DFT results

ωB97X-D3(BJ) predicts that gaseous W(O)Et4⁻ (doublet, anion of: tetraethyloxotungsten) has a largest C-W-O angle of 114 degrees.